DFT results

According to HISS, an Ir substitutional on Si in low quartz (SiO2) (overall spin moment 1 μB when the defect charge is -2, 2 μB when it is -3, metastable arrangement when it is -2) (remark: a lower electronic state was found; the spin is unsure; an unsure charge correction; such barriers missed their lab check, and real ones can be far lower) has a classical barrier to electron trapping by the defect in charge state -2, from configuration-coordinate curves of 0.00 eV and a Marcus barrier for electron capture in charge state -2 of 0.00 eV.

At the r2SCAN meta-GGA level, Ge on N's site in wurtzite GaN (P63mc) (net spin 1 μB at charge +4 and 2 μB at charge +3, in a metastable form at charge +4) (remark: it has rearranged away from the named sites; one charge is never the lowest (negative U); the same atoms are lower as another defect; the spin is unsure; a lower electronic state was found; one vibration describes it poorly; one charge would lose its carrier to a band; from an extrapolated curve; such barriers missed their lab check, and real ones can be far lower) shows a classical barrier to electron trapping by the defect in charge state +4, from configuration-coordinate curves of 0.31 eV.

At the HISS level, a Hg substitutional on Hf in monoclinic HfO2 (M_tot = 1 μ_B at q = -1, M_tot = 0 μ_B at q = -2) (remark: the carrier changes its orbital on the way; the host also self-traps holes; from an extrapolated curve; such barriers missed their lab check, and real ones can be far lower) shows a classical h⁺ capture barrier (CCD curve crossing, q_initial = -2) of 0.18 eV.

At the HISS level, a Ru interstitial defect in α-Al2O3 (M_tot = 1 μ_B at q = -1, M_tot = 0 μ_B at q = -2) (remark: one charge is never the lowest (negative U); such barriers missed their lab check, and real ones can be far lower) shows a classical barrier to electron trapping by the defect in charge state -1, from configuration-coordinate curves of 0.01 eV and a Marcus barrier for electron capture in charge state -1 of 0.01 eV.